At the PBE0-D3(BJ)//ωB97X-D3(BJ) level, the process e⁻ + Ir(OAc)2 → Ir(OAc) + OAc⁻ (dissociative attachment, gas phase) (remark: not checked against measurements; a ground state's spin is unsure) shows a thermodynamic threshold energy at 0 K of 1.95 eV.
According to RPBE, a single Cu adatom on 2 ML pseudomorphic Ru/Cu(111) (remark: the same calculation in r2SCAN+rVV10 missed its lab check on metal adatoms; the adatom is partly embedded, or the surface buckles under it; probably depends on the cell's size; the added element's arrangement is assumed) has an E_ads (vs. isolated atom, negative = bound) of -3.287 eV.
According to ωB97M-V//ωB97X-D3(BJ), gaseous Mo(SiH3)F5 (name: pentafluoro(silyl)molybdenum) has a ΔE_relax (cation, neutral geometry → rearranged cation geometry) of -4.04 eV and an anion energy change on optimisation from the neutral molecule's geometry of -0.72 eV.
According to ωB97M-V//ωB97X-D3(BJ), the gas-phase dissociation MoCl3(NCMe)2⁻ (in loosely held pieces) → MoCl2(NCMe)2 + Cl⁻ (NCMe: acetonitrile) (remark: not checked against measurements) has an energy of dissociation at 0 K of 1.62 eV.